Computed values

PdP₃ [Im3̄] was studied in DFT-r2SCAN, where its shear elastic modulus equals 58 GPa and its modulus of elasticity in tension equals 149 GPa.
UNBr [P4/nmm] was studied in r²SCAN+rVV10, where its shear elastic modulus equals 38 GPa and its modulus of elasticity in tension equals 91 GPa.
VRhAs [Pnma] was studied in DFT-r2SCAN, where its shear elastic modulus equals 87 GPa and its modulus of elasticity in tension equals 223 GPa.
SrPd2Hg [P63/mmc] (no spin) was studied in DFT-r2SCAN, where its shear elastic modulus equals 24 GPa and its modulus of elasticity in tension equals 61 GPa.
Within DFT-r2SCAN, Sc₂MgAu₄Al₂ [Amm2] (non-spin-polarized) is found to have a shear elastic modulus of 30 GPa and a modulus of elasticity in tension of 83 GPa.
Gd₂Ni [I4/mcm] was studied in DFT-r2SCAN, where its shear elastic modulus equals 19 GPa and its modulus of elasticity in tension equals 52 GPa.
Within r²SCAN+U, wolframite-type FeNbO₄ is found to have a shear elastic modulus of 78 GPa and a modulus of elasticity in tension of 206 GPa.
Within DFT-r2SCAN, Li3V2B6 [P-6m2] is found to have a shear elastic modulus of 54 GPa and a modulus of elasticity in tension of 133 GPa.